Computed values

formula & symmetry & theory & result \\
\hline
Sr2CdUO6 & P21/c & r2SCAN & Sr-site Vzz -5.00 ×10²¹ V/m²; η of the EFG at Sr 0.35; magnitude of the Sr quadrupole coupling constant 36.8 MHz; highest-frequency Sr NQR line 6.08 MHz; Cd-site Vzz -1.67 ×10²¹ V/m²; η of the EFG at Cd 0.63 \\
Zn2PaBr8 & C2/m & r²SCAN+rVV10 & Zn-site Vzz -1.59 ×10²¹ V/m²; η of the EFG at Zn 0.65; magnitude of the Zn quadrupole coupling constant 4.69 MHz; highest-frequency Zn NQR line 1.31 MHz \\
Sc4ZnSnN2 & P-6m2 & r2SCAN & N-site Vzz 0.18 ×10²¹ V/m²; η of the EFG at N 0.00; magnitude of the N quadrupole coupling constant 0.088 MHz; highest-frequency N NQR line 0.066 MHz \\
BaBiAlO4 & P21/m & r2SCAN & Ba-site Vzz -11.1 ×10²¹ V/m²; η of the EFG at Ba 0.14; magnitude of the Ba quadrupole coupling constant 63.4 MHz; highest-frequency Ba NQR line 31.8 MHz; Bi-site Vzz -59.1 ×10²¹ V/m²; η of the EFG at Bi 0.00 \\
CrGeS3 & R-3 & r²SCAN+rVV10 & Cr-site Vzz -1.26 ×10²¹ V/m²; η of the EFG at Cr 0.00; magnitude of the Cr quadrupole coupling constant 4.58 MHz; highest-frequency Cr NQR line 2.29 MHz; Ge-site Vzz -8.36 ×10²¹ V/m²; η of the EFG at Ge 0.00 \\
Rb3MnIn3Br8 & R-3m & r²SCAN+U+rVV10 & Rb-site Vzz 3.11 ×10²¹ V/m²; η of the EFG at Rb 0.84; magnitude of the Rb quadrupole coupling constant 10.0 MHz; highest-frequency Rb NQR line 5.58 MHz; Mn-site Vzz 0.20 ×10²¹ V/m²; η of the EFG at Mn 0.00 \\
Ni2CrTi3(PO4)6 & R3 & r²SCAN+U & Cr-site Vzz 0.66 ×10²¹ V/m²; η of the EFG at Cr 0.00; magnitude of the Cr quadrupole coupling constant 2.39 MHz; highest-frequency Cr NQR line 1.19 MHz \\
Ag8Se2S & Cm & r2SCAN & Se-site Vzz 8.44 ×10²¹ V/m²; η of the EFG at Se 0.74; S-site Vzz 7.38 ×10²¹ V/m²; η of the EFG at S 0.65; magnitude of the S quadrupole coupling constant 12.4 MHz; highest-frequency S NQR line 6.61 MHz \\
Ba3Cr2TaO9 & Ama2 & r²SCAN+U & Cr-site Vzz -4.86 ×10²¹ V/m²; η of the EFG at Cr 0.28; magnitude of the Cr quadrupole coupling constant 17.6 MHz; highest-frequency Cr NQR line 8.92 MHz; Ta-site Vzz 4.19 ×10²¹ V/m²; η of the EFG at Ta 0.43 \\
AgFeGe2O6 & C2/c & r²SCAN+U & Ag-site Vzz 7.21 ×10²¹ V/m²; η of the EFG at Ag 0.81; Fe-site Vzz -2.15 ×10²¹ V/m²; η of the EFG at Fe 0.50; Ge-site Vzz -6.68 ×10²¹ V/m²; η of the EFG at Ge 0.44 \\
MoCoB3 & Cmcm & r2SCAN & Mo-site Vzz 3.81 ×10²¹ V/m²; η of the EFG at Mo 0.32; magnitude of the Mo quadrupole coupling constant 2.03 MHz; highest-frequency Mo NQR line 0.596 MHz; Co-site Vzz 3.35 ×10²¹ V/m²; η of the EFG at Co 0.07 \\
AgV3O8 & P-3m1 & r2SCAN & Ag-site Vzz -5.25 ×10²¹ V/m²; η of the EFG at Ag 0.00 \\
Sr5Sn2As6 & Pbam & r²SCAN+rVV10 & Sn-site Vzz -4.90 ×10²¹ V/m²; η of the EFG at Sn 0.55 \\
RbKP3 & Fmmm & r²SCAN+rVV10 & Rb-site Vzz 2.73 ×10²¹ V/m²; η of the EFG at Rb 0.75; magnitude of the Rb quadrupole coupling constant 8.81 MHz; highest-frequency Rb NQR line 4.81 MHz; K-site Vzz 1.36 ×10²¹ V/m²; η of the EFG at K 0.45 \\
hexagonal perovskite Ba3DyRu2O9 & - & r2SCAN & Ru-site Vzz -9.58 ×10²¹ V/m²; η of the EFG at Ru 0.00; magnitude of the Ru quadrupole coupling constant 107 MHz; highest-frequency Ru NQR line 32.0 MHz \\
CaNbSi2O7 & C2 & r2SCAN & Ca-site Vzz 4.86 ×10²¹ V/m²; η of the EFG at Ca 0.52; magnitude of the Ca quadrupole coupling constant 4.80 MHz; highest-frequency Ca NQR line 0.999 MHz; Nb-site Vzz 6.44 ×10²¹ V/m²; η of the EFG at Nb 0.22 \\
YNb2Fe2 & I4/mmm & r2SCAN & Fe-site Vzz -1.32 ×10²¹ V/m²; η of the EFG at Fe 0.00 \\
LiGa(PO4)F & P-1 & r2SCAN & Li-site Vzz 0.131 ×10²¹ V/m²; η of the EFG at Li 0.54; magnitude of the Li quadrupole coupling constant 0.126 MHz; highest-frequency Li NQR line 0.066 MHz; P-site Vzz -1.36 ×10²¹ V/m²; η of the EFG at P 0.31 \\
CsCeHgTe3 & Cmcm & r²SCAN+rVV10 & Cs-site Vzz 1.89 ×10²¹ V/m²; η of the EFG at Cs 0.38; magnitude of the Cs quadrupole coupling constant 0.157 MHz; highest-frequency Cs NQR line 0.033 MHz \\
MnRu5Al6 & Cmmm & r2SCAN & Mn-site Vzz 1.82 ×10²¹ V/m²; η of the EFG at Mn 0.19; magnitude of the Mn quadrupole coupling constant 14.5 MHz; highest-frequency Mn NQR line 4.32 MHz \\
Na2TlCdF8 & Pmmm & r2SCAN & Cd-site Vzz -2.71 ×10²¹ V/m²; η of the EFG at Cd 0.77 \\
TmNiGe3 & Cmmm & r2SCAN & Ni-site Vzz -3.20 ×10²¹ V/m²; η of the EFG at Ni 0.18; magnitude of the Ni quadrupole coupling constant 12.5 MHz; highest-frequency Ni NQR line 6.30 MHz \\
Ti2Zn5Sn & Pbam & r2SCAN & Ti-site Vzz -0.08 ×10²¹ V/m²; η of the EFG at Ti 0.21; magnitude of the Ti quadrupole coupling constant 0.504 MHz; highest-frequency Ti NQR line 0.108 MHz; Sn-site Vzz 20.5 ×10²¹ V/m²; η of the EFG at Sn 0.12 \\
Cs3Rb(SeO3)2 & P-3m1 & r²SCAN+rVV10 & O-site Vzz 13.5 ×10²¹ V/m²; η of the EFG at O 0.10; magnitude of the O quadrupole coupling constant 8.33 MHz; highest-frequency O NQR line 2.49 MHz \\